DD-r²SCAN run on magnesia, substitutional Rh impurity at the Mg site, total spin moment of 1 μB in the 0 charge state and 2 μB in the -1 charge state finished: acceptor level (0/−1) above E_v = 5.30 eV, acceptor level (0/−1) below E_c = 3.32 eV
r²SCAN+rVV10 run on α-cristobalite SiO2(101) with 4.9 single silanols per nm², reaction Ga-O-H* + AlMe3 → Ga-O-AlMe2* + CH4 (next cycle's ligand exchange; following O-H* + GaMe3 → O-GaMe2* + CH4 and then O-GaMe2* + H2O → O-GaMe(OH)* + CH4 and then O-GaMe(OH)* + H2O → O-Ga(OH)2* + CH4; the grafted Ga is bonded to one O and one OH of the surface), 1.63 nm² cell (remark: the starting surface has a lower form) finished: slab HOMO energy vs. vacuum before reaction = -7.76 eV, energy of the slab's lowest unoccupied state relative to the vacuum level before reaction = -1.70 eV, transition-state shift in the cell's outward dipole with respect to the surface before the reaction step = 0.10 e Å
r²SCAN+rVV10 run on AlN(10-10) with all Al on-top sites singly occupied by NH2 and all N on-top sites by H, band of the rock of NH2 bonded to Al (2 modes per cell) at the reacting site before the step N-H* + Hf(NEtMe)4 → N-Hf(NEtMe)3* + HNEtMe, cell covering 0.9 square nanometres (remark: not checked against measurements; less sure, as it couples to atoms that were held) finished: IR intensity per cell with the field normal to the surface = 5.2 km/mol
DFT-HSE06 run on non-crystalline Al2O3 layer over a non-crystalline InGa3Zn2O8 underlayer, Al atom (bonded to 4 O at 1.77 to 2.01 Å and 1 N at 2.01 Å; bonded to the added N; 0.1 Å into the amorphous InGa3Zn2O8 from the interface) at N on O's site with added H (charge 0; 1.0 Å into the amorphous InGa3Zn2O8 from the interface) in a stack (remark: one small model of the interface) finished: ground-state intrinsic atomic orbital charge q_IAO of Al = 1.24 e
RPBE//r²SCAN+rVV10 run on hydroxylated In2O3 (bixbyite) (111), 3.4 bridging OH/nm^2, reaction O-H* + GaCl3 → O-GaCl2* + HCl (first ligand exchange), cell cross-section 1.78 nm² parallel to the surface (remark: not checked against measurements; other bonds change too) finished: net reaction energy including product desorption, from separated reactants to separated products = -0.35 eV, product-complex energy relative to the separated reactants (products adsorbed, not yet desorbed) = -0.41 eV, desorption energy of the gaseous product = 0.06 eV
PBE0-D3(BJ)/SMD//B3LYP-D4 with 12 explicit outer waters run on aqueous-phase complexation reaction Ru(OH)4(H2O)2 + C5H8O2 ⇌ Ru(C5H7O2)(OH)3(H2O) + 2 H2O, ligand, in any protonation state: acetylacetonate (remark: not checked against measurements, and ωB97M-V/SMD's mean absolute error on binding constants is 2.5 log units) finished: log10 equilibrium constant (25 °C) = 7.8
DFT-HSE06 run on ordered Hf0.5Zr0.5O2 (Pc), Al-La pair (Al_Zr–La_Zr), ordered alloy, ground-state structure in each charge state (remark: not checked against measurements) finished: change in charged-state formation energy at E_F = VBM, q = -2, hydrostatic ΔV/V = -1.5% = 190 meV, change in charged-state formation energy at E_F = VBM, q = -2, hydrostatic ΔV/V = +1.5% = -192 meV, ΔE_form (-2% biaxial strain, (001) plane, q = -2, E_F at VBM) = 224 meV, ΔE_form (+2% biaxial strain, (001) plane, q = -2, E_F at VBM) = -331 meV, ΔE^f (q = -2, E_F = E_v, σ ∥ [100], ε = -1%) = -2 meV, ΔE^f (q = -2, E_F = E_v, σ ∥ [100], ε = +1%) = -9 meV
binary-encounter-Bethe (BEB) theory on G0W0 levels//ωB97X-D3(BJ) run on gaseous SiClBrI2, name: bromochlorodiiodosilane (remark: this method missed its lab check) finished: maximum total electron-impact ionization cross section = 21.2 Å²
DFT-r2SCAN run on amorphous multicomponent oxide with In, Ga and Zn cations in a mole ratio of 3:1:1, In atom (with a share of the trapped electrons; neighbours O at 2.07, 2.24, 2.25 and 2.36 Å; nearest metal Zn at 2.56 Å; 3.49 Å from the defect) at interstitial H (charge -1; as a hydroxyl; nearest metals Zn at 2.6 Å, In at 2.9 Å, In at 2.9 Å, Ga at 3.0 Å and In at 3.1 Å) (remark: such values missed their lab check, which had only other elements; a learned potential made the glass; it may ionize in a larger cell; metals trap two of the electrons, and in HSE06 such forms are almost never as stable as charge +1) finished: ¹¹⁵In quadrupolar coupling constant C_Q = -400 MHz, η_Q = 0.47
HISS run on Ti_Ga with added H near the a-HfO2/a-InGaZnO4 interface, d_int = 2.9 Å (in a-InGaZnO4, from interface #1) (remark: one site in one model; not checked against measurements) finished: energy required to remove the H atom to a free atom, with the Fermi level at the VBM of amorphous InGaZnO4 = 5.87 eV, energy required to remove the H atom to a free atom, with the Fermi level at midgap of amorphous InGaZnO4 = 4.10 eV, binding energy of H relative to a free H atom (positive if bound), Fermi level at the CBM of amorphous InGaZnO4 = 2.32 eV
r²SCAN+rVV10 run on adsorbed Au monomer at a type-B step (triangular microfacet) on Co(0001) finished: adatom energy at the step bottom relative to the terrace = -0.534 eV
DFT-HSE06 run on β-gallia, C-Ti pair (C_O–Ti_Ga), charge 0, spin 1/2, on the Ga site with 6 O at a mean 2.00 Å and the O site with 3 Ga at a mean 1.87 Å, about Cs symmetry, nucleus: Ga with 3 O at 1.86 to 1.89 Å and 1 C at 1.89 Å, 1.89 Å from the atom with the most spin, mean of 2 alike (remark: this charge is never the stable one; the isotropic part lacks core polarization) finished: ⁶⁹Ga isotropic hyperfine coupling = -123 MHz, axial hyperfine coupling constant b of ⁶⁹Ga (with A∥ = a + 2b) = 3.99 MHz
optB88-vdW//rev-vdW-DF2 run on the reaction Ir(C2H4)2(acac)(g) + 7 O3(g) → Ir(s) + 9 CO(g) + 15/2 H2(g) + 7 O2(g), acac: acetylacetonate (remark: this method missed its lab check, putting depositions too far uphill) finished: reaction energy without zero-point or thermal corrections = -12.80 eV, Gibbs free energy of reaction at 200 °C and 1 bar partial pressure of each gas = -25.17 eV, Gibbs free energy of reaction at 300 °C and 1 bar partial pressure of each gas = -27.37 eV, Gibbs free energy of reaction at 400 °C and 1 bar partial pressure of each gas = -29.56 eV
ωB97M-V/SMD//B3LYP-D4 run on water-induced Ge–Si bond scission in aqueous GeH2(SiH3)-SiH3 (a molecular model of SiGe), 1 extra explicit H2O, pure water, direct path, no adduct (remark: this method missed its lab check) finished: ΔE_elec of the reactant complex vs. separated reactants = -14.7 kJ/mol, transition-state electronic energy relative to separated reactants, Ge-O bond making, Ge-Si scission and H transfer = 171.8 kJ/mol, E_elec(PC) rel. to isolated reactants = -2.2 kJ/mol
RPBE on r²SCAN geometries run on Ta2AlC (P63/mmc), substitutional Ge impurity at the C site (remark: not checked against measurements) finished: solution energy of Ge relative to bulk Ge and diamond = 4.96 eV
DFT-r2SCAN run on platinum dialuminide (Fm-3m), cubic fluorite, under negative hydrostatic pressure finished: length of the most stretched Pt–Al bond at 10% mean linear strain = 2.810 Å